Q: What does harmonic transition-state theory on optB88-vdW//rev-vdW-DF2 give for surface decomposition of SiBr3CH3* to SiBr2CH3* + Br* on the Si termination of TiSi2(111) in the C54 phase (remark: the same calculation in rev-vdW-DF2 missed its lab check on barriers)?
A: The lg(k_fwd/s⁻¹) at 200 °C is 7.0, the lg(k_fwd/s⁻¹) at 300 °C is 8.0, the lg(k_fwd/s⁻¹) at 400 °C is 8.7, the log10 of the reverse rate constant in s⁻¹ at 300 °C, per site at unit coverages is 1.9 and the log10 of the reactive uptake coefficient per gas-surface collision at T = 300 °C is -4.1.

Task: estimate the harmonic transition-state theory on RPBE//rev-vdW-DF2 result for the reaction Ir(acac)(CO)* → Ir(CO)* + acac* on Al/Ir-terminated IrAl(110) (acac: acetylacetonate) (remark: the barrier may be far too high, as the path may not begin at the reactant's lowest pose).
Answer: lg(k_fwd/s⁻¹) at 200 °C 11.8, lg(k_fwd/s⁻¹) at 300 °C 12.3, lg(k_fwd/s⁻¹) at 400 °C 12.7 and log10 of the reverse rate constant in s⁻¹ at 300 °C, per site at unit coverages 11.2

Task: estimate the harmonic transition-state theory on RPBE//rev-vdW-DF2 result for the reaction SiF3CH3* → SiF2CH3* + F* on Ru(0001) (remark: DFT didn't follow the whole path; the reactant is unbound in this method, so this means little).
Answer: lg(k_fwd/s⁻¹) at 200 °C 1.2, lg(k_fwd/s⁻¹) at 300 °C 2.9 and lg(k_fwd/s⁻¹) at 400 °C 4.2

Q: What does harmonic transition-state theory on r²SCAN+rVV10//rev-vdW-DF2 give for the reaction Rh(C2H4)2(Cp)* → Rh(C2H4)(Cp)* + C2H4* on Rh(111) precovered with 5.1 H per nm² (1.57 nm² cell) (remark: the same calculation in rev-vdW-DF2 missed its lab check on clean surfaces' barriers; a lower path, on which other bonds change too, may exist; only an estimate, as no saddle converged; the slab's lower magnetic state isn't used; may be too fast, as any rise to the separated fragments isn't counted)?
A: The lg(k_fwd/s⁻¹) at 200 °C is 1.6, the lg(k_fwd/s⁻¹) at 300 °C is 4.1 and the lg(k_fwd/s⁻¹) at 400 °C is 5.8.

Q: What does harmonic transition-state theory on RPBE//rev-vdW-DF2 give for the reaction MoO(acac)2(OH)* → MoO(acac)2* + OH* on Mo(110) (acac: acetylacetonate)?
A: The lg(k_fwd/s⁻¹) at 200 °C is 7.1, the lg(k_fwd/s⁻¹) at 300 °C is 8.2, the lg(k_fwd/s⁻¹) at 400 °C is 9.0 and the log10 of the reverse rate constant in s⁻¹ at 300 °C, per site at unit coverages is 2.8.

Task: estimate the harmonic transition-state theory on optB88-vdW//rev-vdW-DF2 result for B atom transfer from adsorbed BBB to the Si-terminated TaSi2(10-12) surface, leaving B2* (remark: the same calculation in rev-vdW-DF2 missed its lab check on barriers; the surface itself rearranges; the saddle has no imaginary mode on a rigid slab).
Answer: lg(k_fwd/s⁻¹) at 200 °C 9.5, lg(k_fwd/s⁻¹) at 300 °C 10.1 and lg(k_fwd/s⁻¹) at 400 °C 10.5

Task: estimate the harmonic transition-state theory on rev-vdW-DF2 result for the reaction Ta(NH2)(HF)F3* → Ta(NH2)F3* + HF* on N-terminated ε-TaN(10-11) (remark: this method missed its lab check on barriers; freeing the products takes more than this barrier; a reactant or product has no intact minimum).
Answer: lg(k_fwd/s⁻¹) at 200 °C 11.7, lg(k_fwd/s⁻¹) at 300 °C 11.9 and lg(k_fwd/s⁻¹) at 400 °C 12.1

Q: What does harmonic transition-state theory on rev-vdW-DF2 give for PtI2* -> PtI* + I* on PtSi(011) with Si termination, in the b < a < c setting (remark: this method missed its lab check on barriers)?
A: The lg(k_fwd/s⁻¹) at 200 °C is 10.2, the lg(k_fwd/s⁻¹) at 300 °C is 10.7, the lg(k_fwd/s⁻¹) at 400 °C is 10.9 and the log10 of the reverse rate constant in s⁻¹ at 300 °C, per site at unit coverages is 10.0.

Task: estimate the harmonic transition-state theory on rev-vdW-DF2 result for I transfer from adsorbed SiH2I to the Mo/Si-terminated tetragonal MoSi2(110) surface to give SiH2* and I* (remark: this method missed its lab check on barriers).
Answer: lg(k_fwd/s⁻¹) at 200 °C 10.2, lg(k_fwd/s⁻¹) at 300 °C 10.7, lg(k_fwd/s⁻¹) at 400 °C 11.1 and log10 of the reverse rate constant in s⁻¹ at 300 °C, per site at unit coverages 7.4

Task: estimate the harmonic transition-state theory on RPBE//rev-vdW-DF2 result for CO(ads) → C(ads) + O(ads) on RhAl(110) with Al/Rh termination.
Answer: lg(k_fwd/s⁻¹) at 200 °C -20.1, lg(k_fwd/s⁻¹) at 300 °C -14.5, lg(k_fwd/s⁻¹) at 400 °C -10.6, log10 of the reverse rate constant in s⁻¹ at 300 °C, per site at unit coverages 3.6 and log10 of the reactive uptake coefficient per gas-surface collision at T = 300 °C -17.4

Q: What does harmonic transition-state theory on optB88-vdW//rev-vdW-DF2 give for the reaction CHNC* → CNC* + H* on Co(0001) (remark: the same calculation in rev-vdW-DF2 missed its lab check on barriers)?
A: The lg(k_fwd/s⁻¹) at 200 °C is 6.8, the lg(k_fwd/s⁻¹) at 300 °C is 7.9, the lg(k_fwd/s⁻¹) at 400 °C is 8.7 and the log10 of the reverse rate constant in s⁻¹ at 300 °C, per site at unit coverages is 8.2.

Q: What does harmonic transition-state theory on r²SCAN+rVV10//rev-vdW-DF2 give for the reaction TiCl* + H* → Ti* + HCl* on Al-terminated γ-TiAl(110) (remark: the same calculation in rev-vdW-DF2 missed its lab check on barriers; the energy of spin polarization is rev-vdW-DF2's; the slab's lower magnetic state isn't used)?
A: The log10 k_fwd (s⁻¹ per site, unit coverages) at 200 °C is -15.4, the log10 k_fwd (s⁻¹ per site, unit coverages) at 300 °C is -10.3, the log10 k_fwd (s⁻¹ per site, unit coverages) at 400 °C is -6.8 and the log10 of the reverse rate constant in s⁻¹ at 300 °C, per site at unit coverages is 12.8.

Q: What does harmonic transition-state theory on rev-vdW-DF2 give for the loss of one Cl atom from adsorbed SiHCl to the Ni(111) surface, leaving SiH* and Cl* (remark: this method missed its lab check on barriers)?
A: The lg(k_fwd/s⁻¹) at 200 °C is 11.1, the lg(k_fwd/s⁻¹) at 300 °C is 11.3, the lg(k_fwd/s⁻¹) at 400 °C is 11.5 and the log10 of the reverse rate constant in s⁻¹ at 300 °C, per site at unit coverages is 7.6.

Task: estimate the harmonic transition-state theory on rev-vdW-DF2 result for the reaction CH3NH* → CH3* + NH* on Ir(111) (remark: this method missed its lab check on barriers).
Answer: lg(k_fwd/s⁻¹) at 200 °C -4.0, lg(k_fwd/s⁻¹) at 300 °C -0.9, lg(k_fwd/s⁻¹) at 400 °C 1.2 and log10 of the reverse rate constant in s⁻¹ at 300 °C, per site at unit coverages -5.0

Task: estimate the harmonic transition-state theory on RPBE//rev-vdW-DF2 result for splitting of Ti(NH3)F4* into TiF4* + NH3* on the mixed nitrogen/titanium-terminated TiN(100) surface.
Answer: lg(k_fwd/s⁻¹) at 200 °C 1.0, lg(k_fwd/s⁻¹) at 300 °C 3.1 and lg(k_fwd/s⁻¹) at 400 °C 4.6

Task: estimate the harmonic transition-state theory on optB88-vdW//rev-vdW-DF2 result for H atom transfer from adsorbed SiHCl2 to the Si-terminated NbSi2(10-12) surface, leaving SiCl2* (remark: the same calculation in rev-vdW-DF2 missed its lab check on barriers).
Answer: lg(k_fwd/s⁻¹) at 200 °C 9.7, lg(k_fwd/s⁻¹) at 300 °C 10.4, lg(k_fwd/s⁻¹) at 400 °C 10.9 and log10 of the reverse rate constant in s⁻¹ at 300 °C, per site at unit coverages 8.2